Calculated properties

1. bixbyite In2O3, Pb replacing In, site 24d at 0.28 0 0.25: HSE (remark: further charges may be stable) trap level Et − Ev (0/+) 2.57 eV, trap depth Ec − Et (0/+) 0.03 eV
2. TiO2-B, interstitial O: r2SCAN with HSE06 band edges trap level Et − Ev (2+/3+) 0.77 eV, trap depth Ec − Et (2+/3+) 3.61 eV, trap level Et − Ev (+/2+) 1.39 eV, trap depth Ec − Et (+/2+) 2.99 eV, trap level Et − Ev (0/+) 1.62 eV, trap depth Ec − Et (0/+) 2.76 eV